crystal & space group & case & method & remark & result \\
\hline
(100) orthorhombic In₃Al₂As₄Sb surface & Imm2 & 8.5 Å slab & HLE16 & - & electron affinity 4.68 eV \\
orthorhombic Ba₄SeTe₃ & Pmmm & neutral Ba-site vacancy (VBa) (site 3 of 3), supercell size: 32 atoms & WC & doubtful: the moment doesn't fit the electron count, so bands are partly filled on this k-mesh & total spin magnetic moment of the cell 1.249 Bohr magnetons; largest atomic spin magnetic moment 0.268 Bohr magnetons \\
(112̄0) rhombohedral WB₂ surface & R3̄m & 6.0 Å slab & r2SCAN+SOC & doubtful: it includes the strain energy of another functional's geometry & γ_surf 2.94 J/m² \\
hexagonal Hf₂Fe₃Pt & P6₃/mmc & substitutional Ru on the Fe site (RuFe), 1 of 18 replaced & PBEsol & doubtful & electronic density of states near the Fermi level (within about 0.4 eV) 0.954 states/eV per atom; degree of spin polarisation around EF -1.34 %; total spin magnetic moment of the cell 1.159 Bohr magnetons; largest atomic spin magnetic moment 1.667 Bohr magnetons \\
MgLaSn2 & I-42m & Sr substituting for La (12-fold site), 1 in 8 & HISS & - & electronic density of states near the Fermi level (within about 0.4 eV) 0.232 states/eV per atom \\
monoclinic Sc₅SiSe₄S & C2/m & - & r2SCAN & - & cell volume per atom 21.6 A^3/atom \\
orthorhombic Cu₂CdSiTe₄ & Aem2 & - & PBEsol & - & cell volume per atom 27.5 A^3/atom \\
BaMgBiH & P3m1 & (11-20) surface, 9.6 Å film & PBEsol & - & IP 4.12 eV \\
cinnabar mercury telluride & - & Sc substitutional on Hg, sublattice concentration 1/12 & PBEsol & - & cell length a 4.403 Å; lattice parameter c 10.41 Å; mean distance between the dopant and its 2 nearest neighbours 2.860 Å; change in average atomic volume -2.070 % \\
(100) monoclinic Ba₂OHI surface & C2/m & 12.2 Å slab & PBEsol & - & γ_surf 0.33 J/m² \\
orthorhombic HfTiC₂ & Pmmn & - & BLYP & doubtful: it includes the strain energy of another functional's geometry & ΔHf -0.96 eV per atom \\
trigonal AuCu₂Sn₃ & P3̄m1 & substitutional In on the Sn site (InSn) (site 2 of 3), 1 of 18 replaced & PET-OMat-S (machine-learned potential) & - & substitution energy -0.09 eV \\
BaAg2InSe4 & I-42m & neutral Ba vacancy, 32-atom cell & r2SCAN+SOC & doubtful: the average over energy may be far from the value at the Fermi level itself, and can even change the other way & electronic density of states near the Fermi level (within about 0.4 eV) 0.361 states/eV per atom \\
orthorhombic Ta₂RuRhGaAl & Amm2 & - & r2SCAN+SOC & - & electronic density of states near the Fermi level (within about 0.4 eV) 0.426 states/eV per atom \\
tetragonal Mg₃La₄Zn & P4/mmm & neutral Zn-site vacancy (VZn), supercell size: 32 atoms & SG4 & - & electronic density of states near the Fermi level (within about 0.4 eV) 1.077 states/eV per atom \\
Bi₂Sb₄SeTe₈ & - & isolated sheet & HISS & doubtful & IP 5.59 eV \\